We ran PBEsol on HSE06 geometries on Mn on Ga's site next to interstitial Be in wurtzite GaN (space group P63mc) (charge +2, spin 2, about Cs symmetry, nucleus: Ga with 4 N at 1.92 to 1.95 Å, 3.24 Å from the atom with the most spin, mean of 2 alike) (remark: the sign means little, as η is near 1) and found that its ⁶⁹Ga quadrupole coupling constant is 5.90 MHz.

When ZrSSe stacked AbC BaC on a HfSe2 layer, its S side down and Se side up (S-Zr-Se) (stacking notation starts at the bottom, capitals mark anions, common in-plane lattice imposed on the layers) is calculated with LDA (remark: not checked against measurements), the absolute VBM position (referenced to the vacuum above) is -5.689 eV and the EC − E_vac,top is -5.465 eV.

When Rh at one outermost-plane Si site of the Si-terminated hexagonal MoSi2(10-11) slab is calculated with RPBE on rescaled rev-vdW-DF2 geometries (remark: the same calculation in rev-vdW-DF2 missed its lab check on pure metals), the reaction energy ΔE for host + Rh(s) → Rh-substituted host + Si(s) is 0.61 eV and the seg. energy (ref. like site at depth 4.5 Å, negative favors this site) is -0.78 eV.

We ran r2SCAN on HSE06 geometries on Zn_Al-Zn_Al in alpha-Al2O3 (charge -1, spin 1/2, about C1 symmetry, nucleus: O with 3 Al at 1.82 to 1.93 Å and 1 Zn at 1.92 Å, 3.91 Å from the atom with the most spin) (remark: HSE06, which gave the structure, may spread the hole too far; in a test radical the isotropic part was over 25% off the all-electron value) and found that its ¹⁷O isotropic hyperfine coupling constant is -14.0 MHz and its anisotropic ¹⁷O hyperfine coupling constant b (A∥ = a + 2b) is -10.1 MHz.